1. K3WO3F3 [I4mm]: r2SCAN+rVV10 crystal density 3.85 g/cm^3, formation energy ΔEcp relative to the most competing phases 67 meV/atom, cohesive energy (E_coh) 4.96 eV atom⁻¹
2. RbPrSe2 [R-3m]: G₀W₀@r2SCAN (remark: 4f levels left out) min. Eg^dir (G0W0, r2SCAN start) 4.02 eV, offset of the smallest direct gap above the band gap in G0W0 starting from r2SCAN 0.56 eV
3. BaLiBO3 [P2_1/c, monoclinic]: r²SCAN E_f -2.83 eV atom⁻¹
4. AlNbTi2 [I4/mmm, tetragonal], (110)-oriented surface: r²SCAN E_surf 2.18 J/m²
5. Ni8B [Fm-3m]: r²SCAN maximum on-site magnetic moment 0.83 μ_B, μ0M 0.45 T, absolute spin polarisation at the Fermi level 70 %, lowest energy among non-FM spin configurations, referenced to FM 84.4 meV per magnetic atom
6. SOCl3 [P1, triclinic]: r2SCAN+D4 crystal density 1.98 g/cm^3, formation energy ΔEcp relative to the most competing phases 32 meV/atom
7. ordered Cs0.75Li0.25Sn [Pmmn, orthorhombic]: GGA-PBE E_f -0.33 eV atom⁻¹
8. Ga2Rh3Y [P-3m1, trigonal]: r²SCAN cell volume per atom 15.7 Å³ per atom